Calculated properties

rVV10 run on SnGe5P6 [#8] finished: energy of formation = 0.02 eV per atom
hybrid DFT (HSE06) run on AgAl7 [#12] (remark: doubtful: it includes the strain energy of another functional's geometry) finished: energy of formation = 0.01 eV per atom
PET-OMat-S (machine-learned potential) run on Sc3YAl8 [#156] finished: energy of formation = -0.50 eV per atom
MACE-MPA-0 (machine-learned potential) run on Ca3SiS [#74] finished: energy of formation = -0.95 eV per atom
DFT (r2SCAN) run on CdInNO [Pmc21] finished: energy of formation = -0.59 eV per atom
PET-MAD-S 1.6 (machine-learned potential) run on MgHfRuCu [F-43m] finished: energy of formation = -0.29 eV per atom
DFT (r2SCAN) run on NaCaCdSb [#216] finished: energy of formation = -0.59 eV per atom
optB86b-vdW run on Ba2AgSi [#160] finished: energy of formation = -0.31 eV per atom
vdW-DF-cx run on HfNb2Se6 [#162] finished: energy of formation = -0.97 eV per atom
PET-OMAD-S (machine-learned potential) run on KNa2Au3SbP [#160] finished: energy of formation = -0.40 eV per atom
DFT (PBEsol) run on LaPdSi [#187] finished: energy of formation = -0.92 eV per atom
PET-OMat-S (machine-learned potential) run on ZrCuAl2 [#123] finished: energy of formation = -0.43 eV per atom
WC run on Ti2Pd2GeSi [R3m] finished: energy of formation = -0.66 eV per atom
SCAN+rVV10 run on LiZrRuSb [#216] finished: energy of formation = -0.78 eV per atom
DFT (r2SCAN) run on Cs3Li2Cl5 [#44] finished: energy of formation = -2.19 eV per atom
DFT (PBEsol) run on Ti3PtN [#221] finished: energy of formation = -1.30 eV per atom